r2SCAN gives Ac1 N6 W2 Y1 in C2/c a mean Bader charge (Y) of 2.15 e, a mean Bader charge (Ac) of 2.20 e, a mean Bader charge (W) of 2.46 e and a mean Bader charge (N) of -1.54 e.
HSE06 predicts that LiTl2SbO6 in R3 has a theoretical least direct gap of 1.98 eV, a theoretical band gap with spin-orbit coupling of 1.96 eV and a theoretical least direct gap with spin-orbit coupling of 1.96 eV.
r2SCAN shifted to the HSE06 gap predicts that RbLaCuO3 in C2/m has a refractive index at 589 nm (at 4° from c) of 1.86, a refractive index at 589 nm (nearly perpendicular to the bc plane) of 2.03 and a refractive index at 589 nm (along b) of 2.76.
r2SCAN+U gives Co1 F3 Rb1 in Cmcm an electron density of states mass of 31 m_e, an effective density of conduction states at 300 K of 4.3e+21 per cm³, a distance to the next conduction band of its spin of 0.00 eV, a distance to the conduction bottom of the other spin of 0.02 eV, a hole density of states mass of 15 m_e and an effective density of valence states at 300 K of 1.5e+21 per cm³.